DFT results

compound, symmetry, functional, remark, effective mass of electrons [m0]
SiSe2O6, No. 14, optPBE-vdW, doubtful, 1.35
Mg3GeTe4, I-42m, WC, -, 0.48
Cu2CdSiSe2Te2, No. 42, DFT (r2SCAN), -, 0.10
BaPb3Se4, No. 65, DFT (r2SCAN), doubtful, 0.17
ordered Hf0.75Zr0.25O2, No. 10, vdW-DF3-opt2, -, 0.93
lanthanum fluoride selenide, No. 186, DFT (r2SCAN), -, 1.59
GaBP2, No. 8, DFT (LDA), -, 0.40
Cs2ZnO2, No. 72, DFT (r2SCAN), -, 0.34